compound & case & method & remark & E_ads (negative for stable adsorption) [eV] \\
\hline
MeCHO adsorbed on hydroxylated monoclinic HfO2(-111), with 2.3 terminal OH and 2.3 bridging OH per nm² & coverage 0.76 per nm², intact & ωB97M-V//r2SCAN+rVV10 & not checked against measurements; a bond of the surface opens & -1.47 \\
tBuNH2 adsorbed on Ru(0001), with a full layer of H in fcc hollows & coverage 0.99 per nm², intact & rev-vdW-DF2 & not checked against measurements & -0.50 \\